Computed values

[DFT-PBEsol] WC gate on 1.8-nm-thick HfO2 and 0.7-nm-thick SiO2 with a capping plane containing 1 Sc and an oxygen plane containing 3 N: work of separation = 7.67 J/m²
[DFT-PBE] Cu Σ5(210) with P: work of separation = 2.15 J/m², segregation energy = -0.859 eV per solute, segregation energy of the least bound solute = -0.859 eV
[DFT-PBE] TiN/HfO2 (1.8 nm)/SiO2 (0.7 nm) stack with 3 Zr in the cap plane, 3 vacancies in the oxygen plane and 4 vacancies in the contact plane: work of separation = 7.85 J/m²
[DFT-PBE] Σ = 5 (210) CSL boundary in Cu with B and Zr segregants: work of separation = 3.02 J/m², segregation energy = -1.68 eV per solute, segregation energy of the least bound solute = -1.93 eV, boundary expansion = 1.02 Å
[VASP (PBEsol)] Cu Σ5(310) with Y: work of separation = 3.32 J/m², segregation energy = -2.13 eV per solute, embrittling potency = -0.547 eV per solute, segregation energy of the least bound solute = -2.13 eV
[DFT-PBEsol] Y3Si5-contacted silicon at a doping level of 2.5×10²⁰/cm³: work of separation = 2.84 J/m²
[DFT-PBE] ZrN/HfO2 (2.3 nm)/SiO2 (0.7 nm) gate stack with 1 Ti and 1 Zr in the cap plane, 3 vacancies in the oxygen plane and 4 vacancies in the contact plane: work of separation = 8.74 J/m²
[DFT-PBE] A-type CoSi2 contact on silicon doped to 2.5 × 10²⁰ cm⁻³ with 1/3 monolayer of phosphorus in atomic plane 1: work of separation = 2.20 J/m²